Calculated properties

crystal  space group  case  theory  remark  result
Ge7 Si5  P3m1  neutral missing silicon atom (site 4 of 5), 48-atom host supercell  GGA-PBEsol  -  calculated energy of the lowest unoccupied state relative to the highest occupied state 0.000 eV
ordered Si₀.₅Ge₁.₅As₂O  P1  -  HSE06  doubtful: it includes the strain energy of another functional's geometry  ΔE_mix vs. Cmc21 Si₂As₂O and Cmc21 Ge₂As₂O -3.364 meV/atom
2H-AlP  -  (112̄0) surface plane, film thickness 9.7 Å  PBE+D3  -  electron affinity χ 3.79 eV
Na2BrCl  P4/mmm  (110) surface, 11.5 Å film  PBE0@PBE  -  ionization potential (IP) 7.89 eV